Computed values

Formula, Case, Method, Remark, Result
"CF2 adsorption complex on OH-covered amorphous Ta2O5, with 4.7 OH groups/nm²", "coverage 0.79 per nm², intact", HSE06-D3//r2SCAN+rVV10, "not checked against measurements; one small patch, and a learned potential made the glass; the surface is metastable, as it has a lower form; at best metastable, as a reacted form is lower in r2SCAN+rVV10; a bond of the surface opens", "electronic adsorption energy ΔE_ads, exothermic negative -1.36 eV"
SiHCl3 adsorbed on the mixed nickel/silicon-terminated (111) face of NiSi already covered with 1.7 CH2CHCH2 species per square nanometer, 1.16 nm² cell, RPBE//rev-vdW-DF2, the same calculation in rev-vdW-DF2 missed its lab check on clean surfaces, adsorbate binding energy (negative = attractive) 0.26 eV; change in adsorption energy relative to the clean surface (positive = weaker binding) 0.05 eV
"ZrCp(NMe2)3 adsorbed on bare θ-TaN(0001), ending in Ta", "coverage 1.12 per nm², intact", rev-vdW-DF2, "the same calculation in r2SCAN+rVV10 missed its lab check; partly dissociated, with a bond stretched by over 18%; the surface is metastable, as it has a lower form; at best metastable, as a reacted form is lower in r2SCAN+rVV10", "electronic adsorption energy ΔE_ads, exothermic negative -4.71 eV"
SF6 on the bare (110) surface of rutile SnO2, "coverage 0.78 per nm², intact", ωB97M-V//r2SCAN+rVV10, not checked against measurements; depends on the slab's thickness, "electronic adsorption energy ΔE_ads, exothermic negative -0.55 eV"
RuH2(PF3)4 on Al-terminated RuAl(100) with 1.9 preadsorbed CH3CH(CH2)CH3 per nm², 1.61 nm² cell, optB88-vdW//rev-vdW-DF2, the same calculation in rev-vdW-DF2 missed its lab check on clean surfaces; an adsorbed state may be short-lived, adsorbate binding energy (negative = attractive) -1.20 eV
"HNMe2 adsorbed on InP(100)-(2×2), ending in P dimers with one H each", "coverage 0.72 per nm², intact", r2SCAN+rVV10, not checked against measurements, "electronic adsorption energy ΔE_ads, exothermic negative -0.66 eV"
Ru(PF3)5 adsorbed on Ru(0001) precovered with 5.7 NH per nm², 1.59 nm² cell, r2SCAN+rVV10//rev-vdW-DF2, the same calculation in rev-vdW-DF2 missed its lab check on clean surfaces, adsorbate binding energy (negative = attractive) -0.81 eV; change in adsorption energy relative to the clean surface (positive = weaker binding) -0.02 eV
Co(acetylacetonate)3 adsorbate on the Co(0001) slab, acac: acetylacetonate, RPBE//rev-vdW-DF2, the same calculation in rev-vdW-DF2 missed its lab check, "adsorbate binding energy (negative = attractive) 1.96 eV; formation energy relative to Co(s), CH4(g), H2O(g) and H2(g) 21.10 eV"
adsorbed CO on Mo(110) with preadsorbed Cl at 8.9 atoms/nm², 1.12 nm² cell, RPBE//rev-vdW-DF2, the same calculation in rev-vdW-DF2 missed its lab check on clean surfaces, adsorbate binding energy (negative = attractive) -0.22 eV; change in adsorption energy relative to the clean surface (positive = weaker binding) 1.23 eV
Cu(dmap)2 adsorbed on Al/Cu-terminated θ-CuAl2(101), dmap: 1-dimethylamino-2-propoxide, rev-vdW-DF2, "this method missed its lab check; a bond is so stretched that an adsorbate may be little more than its pieces; some starts fell apart, so it may be short-lived", "adsorbate binding energy (negative = attractive) -4.11 eV; formation energy referenced to solid Cu and gas-phase CH4, H2O, NH3 and H2 6.42 eV"
chd adsorbed on Ir(111) precovered with 6.8 Cl per nm², "1.03 nm² cell, chd: 1,3-cyclohexadiene", r2SCAN+rVV10//rev-vdW-DF2, the same calculation in rev-vdW-DF2 missed its lab check on clean surfaces, adsorbate binding energy (negative = attractive) -1.63 eV; change in adsorption energy relative to the clean surface (positive = weaker binding) 1.33 eV
atomic N adsorbate on a bare monoclinic ZrO2(001) slab, coverage 0.93 per nm², r2SCAN+rVV10, "not checked against measurements; distant slab atoms move, so it may depend on the cell's size; the surface is metastable, as it has a lower form; a bond of the surface opens", "electronic adsorption energy ΔE_ads, exothermic negative -2.34 eV; adsorption energy relative to ½ N2 2.45 eV"
H2 on the bare (110) surface of rutile TiO2, "coverage 0.87 per nm², intact", ωB97M-V//r2SCAN+rVV10, depends on the slab's thickness, "electronic adsorption energy ΔE_ads, exothermic negative -0.20 eV"
Zr(NMe2)4 adsorbed on a free monolayer of h-BN, "coverage 0.74 per nm², intact", rev-vdW-DF2//r2SCAN+rVV10, not checked against measurements, "electronic adsorption energy ΔE_ads, exothermic negative -0.61 eV"
HCl on Si-terminated NbSi2(10-12) with 9.1 Cl atoms per nm² preadsorbed, 1.53 nm² cell, RPBE//rev-vdW-DF2, the same calculation in rev-vdW-DF2 missed its lab check on clean surfaces; the surface itself rearranges; the layer rearranges into a lower form than its reference; the search may have missed a lower arrangement of the layer; may include a further rebuilding of the surface, adsorbate binding energy (negative = attractive) 0.02 eV; change in adsorption energy relative to the clean surface (positive = weaker binding) 0.00 eV
"RuCp2 adsorbed on Ge(111), with one H on each top Ge atom", "coverage 0.80 per nm², intact", RPBE-D3//r2SCAN+rVV10, not checked against measurements, "electronic adsorption energy ΔE_ads, exothermic negative -0.44 eV"
AlI3 adsorbed on the mixed aluminum/nickel-terminated (110) face of NiAl already covered with 3.2 PF3 species per square nanometer, 0.94 nm² cell, optB88-vdW//rev-vdW-DF2, the same calculation in rev-vdW-DF2 missed its lab check on clean surfaces; it may split as it lands, adsorbate binding energy (negative = attractive) -1.33 eV; change in adsorption energy relative to the clean surface (positive = weaker binding) 0.74 eV
AlH3 adsorbed on Pt(111), -, RPBE//rev-vdW-DF2, the same calculation in rev-vdW-DF2 missed its lab check, adsorbate binding energy (negative = attractive) -2.71 eV; ΔE_f vs. Al(s) and H2(g) -1.41 eV
Sn(NMe2)4 adsorbed on bare β-Si3N4(0001), "coverage 0.67 per nm², intact", ωB97M-V//r2SCAN+rVV10, "not checked against measurements; the surface is metastable, as it has a lower form", "electronic adsorption energy ΔE_ads, exothermic negative -5.86 eV"
O3 adsorbed on bare amorphous HfO2, "coverage 0.84 per nm², intact", r2SCAN+rVV10, "not checked against measurements; one small patch, and a learned potential made the glass", "electronic adsorption energy ΔE_ads, exothermic negative -1.51 eV"
"Hf(NEtMe)4 adsorbed on GaN(0001), with NH2 on three in four of the top Ga atoms and NH3 on the rest", "coverage 0.95 per nm², intact", rev-vdW-DF2//r2SCAN+rVV10, not checked against measurements; the slab has an unscreened polarization field, "electronic adsorption energy ΔE_ads, exothermic negative -0.79 eV"
CHCOH/Rh(100), -, rev-vdW-DF2, this method missed its lab check, "adsorbate binding energy (negative = attractive) -4.00 eV; E_form (ref. CH4(g), H2O(g), H2(g)) 1.50 eV"
AlCl3 on Al-terminated ZrAl3(110) with the ZrAl₃-type (D0₂₃) structure, -, r2SCAN+rVV10//rev-vdW-DF2, the same calculation in rev-vdW-DF2 missed its lab check, "adsorbate binding energy (negative = attractive) -2.31 eV; formation energy relative to Al(s), HCl(g) and H2(g) -5.43 eV"
Sc(Me-amd)Cp2 adsorbed on Al/Sc-terminated Al3Sc(111) precovered with 6.9 H per nm², "2.03 nm² cell, Me-amd: N,N'-dimethylacetamidinate", optB88-vdW//rev-vdW-DF2, the same calculation in rev-vdW-DF2 missed its lab check on clean surfaces; the search may have missed a lower arrangement of the layer, adsorbate binding energy (negative = attractive) -1.10 eV; change in adsorption energy relative to the clean surface (positive = weaker binding) 0.22 eV